First-principles data

At the DFT (PBEsol) level, hcp Ru (10-12)[1-210] symmetric tilt grain boundary containing Sn (solute coverage of one atom per 0.69 nm²) (remark: the same calculation in r2SCAN missed its lab check) shows a segregation energy from a substitutional site in bulk Ru (negative if bound) (most stable site) of -0.55 eV.